HSE06 predicts that a neutral Ge vacancy (next to 3 Ge and 1 Si) in Ge2Si (P-3m1) (24-atom cell) (remark: doubtful) has a total spin moment m_s of the cell of 0.500 μ_B and a largest local magnetic moment (spin contribution) of 0.164 μ_B.
r2SCAN+rVV10 gives neutral F in an interstitial position in CdSbO3 (#146) (30-atom cell) (remark: doubtful) a total spin moment m_s of the cell of 0.122 μ_B and a largest local magnetic moment (spin contribution) of 0.023 μ_B.
SCAN+rVV10 gives a neutral Mg vacancy defect in a sheet of MgSn3O4 (32-atom cell) a total spin moment m_s of the cell of 2 μ_B and a largest local magnetic moment (spin contribution) of 0.288 μ_B.
PBEsol predicts that a neutral Zn vacancy defect (site 1 of 2) in Mg3CdZn2S6 (#160) (48-atom cell) (remark: doubtful: the moment doesn't fit the electron count, so bands are partly filled on this k-mesh) has a total spin moment m_s of the cell of 1.895 μ_B and a largest local magnetic moment (spin contribution) of 0.355 μ_B.
r2SCAN+SOC predicts that a Na-for-Ga substitution in delafossite CuGaO2 (#166) (25% Na) has a total spin moment m_s of the cell of 1.985 μ_B, a largest local magnetic moment (spin contribution) of 0.338 μ_B and a max. abs. orbital moment on a single atom of 0.019 μ_B.
r2SCAN gives a neutral Al-on-As antisite defect (site 2 of 4) in In4Al3As4Sb3 (#8) (42-atom cell) (remark: doubtful: the moment doesn't fit the electron count, so bands are partly filled on this k-mesh) a total spin moment m_s of the cell of 1.111 μ_B and a largest local magnetic moment (spin contribution) of 0.134 μ_B.
r2SCAN predicts that a Nb-for-W substitution in K2WO3S (#2) (1 in 4) has a total spin moment m_s of the cell of 1 μ_B and a largest local magnetic moment (spin contribution) of 0.457 μ_B.
HISS predicts that a Ga-for-vanadium substitution in UV2O6 (#162) (1 in 6) has a total spin moment m_s of the cell of 10 μ_B and a largest local magnetic moment (spin contribution) of 1.444 μ_B.
r2SCAN+rVV10 predicts that a neutral Cl vacancy defect (site 2 of 3) in MoS2Cl3 (#14) (24-atom cell) has a total spin moment m_s of the cell of 1 μ_B and a largest local magnetic moment (spin contribution) of 0.806 μ_B.
PBEsol gives C substituting for N in CsH2N (P1) (1 in 8) a total spin moment m_s of the cell of 1 μ_B and a largest local magnetic moment (spin contribution) of 0.202 μ_B.
r2SCAN-L predicts that Ge substituting for I in CsIO3 (Pmn21) (1 in 6) has a total spin moment m_s of the cell of 1 μ_B and a largest local magnetic moment (spin contribution) of 0.297 μ_B.
r2SCAN+D3(BJ) predicts that a neutral Br vacancy defect (5-fold site) in RbCu2Br3 (#63) (24-atom cell) has a total spin moment m_s of the cell of 1 μ_B and a largest local magnetic moment (spin contribution) of 0.126 μ_B.
RS-DDH gives a La-for-Mo substitution in 2H-MoS2 (1 in 8) (remark: doubtful) a total spin moment m_s of the cell of 1.5 μ_B and a largest local magnetic moment (spin contribution) of 0.346 μ_B.
rVV10 gives a Te-for-Br substitution (next to 2 Mg and 1 Ni) in Mg2NiBr6 (#12) (1 in 18) a total spin moment m_s of the cell of 5 μ_B and a largest local magnetic moment (spin contribution) of 1.417 μ_B.
PBEsol gives a Zn-for-Al substitution in Mn2CoAl (#216) (12.5% Zn) (remark: doubtful) a total spin moment m_s of the cell of 15.09 μ_B and a largest local magnetic moment (spin contribution) of 2.536 μ_B.
optB86b-vdW predicts that Si substituting for W in WO3 (P4/nmm) (1 in 8) (remark: doubtful: the moment doesn't fit the electron count, so bands are partly filled on this k-mesh) has a total spin moment m_s of the cell of 1.777 μ_B and a largest local magnetic moment (spin contribution) of 0.862 μ_B.
r2SCAN0 gives a neutral In vacancy defect (site 1 of 3) in In3AlAs2Sb2 (#1) (32-atom cell) a total spin moment m_s of the cell of 1 μ_B and a largest local magnetic moment (spin contribution) of 0.172 μ_B.
PBEsol gives a neutral F vacancy defect (4-fold site) in CsRbTeF6 (#143) (27-atom cell) a total spin moment m_s of the cell of 1 μ_B and a largest local magnetic moment (spin contribution) of 0.221 μ_B.
r2SCAN+D3(BJ) gives a neutral In vacancy defect (site 2 of 5) in In8N3As5 (#25) (32-atom cell) (remark: doubtful: the moment doesn't fit the electron count, so bands are partly filled on this k-mesh) a total spin moment m_s of the cell of 2.222 μ_B and a largest local magnetic moment (spin contribution) of 0.763 μ_B.
HSE06 predicts that Li substituting for Mg in CsKMgPb (P21/m) (1 in 8) has a total spin moment m_s of the cell of 1 μ_B.
MGGAC gives a P-for-S substitution (site 4 of 4) in Hf2SnS4Se2 (#156) (1 in 16) (remark: doubtful: the moment doesn't fit the electron count, so bands are partly filled on this k-mesh) a total spin moment m_s of the cell of 0.750 μ_B and a largest local magnetic moment (spin contribution) of 0.183 μ_B.
AK13 gives neutral O in an interstitial position in Rb3BiF6 (#146) (30-atom cell) a total spin moment m_s of the cell of 1.999 μ_B and a largest local magnetic moment (spin contribution) of 1.008 μ_B.
LDA predicts that a Sn-for-In substitution in LiInP2O7 (#4) (1 in 4) has a total spin moment m_s of the cell of 1 μ_B and a largest local magnetic moment (spin contribution) of 0.392 μ_B.
v2-sregTM gives a neutral Al-on-Sb antisite defect (site 2 of 2) in ordered AlP0.4Sb0.6 (#119) (50-atom cell) a total spin moment m_s of the cell of 2 μ_B and a largest local magnetic moment (spin contribution) of 0.146 μ_B.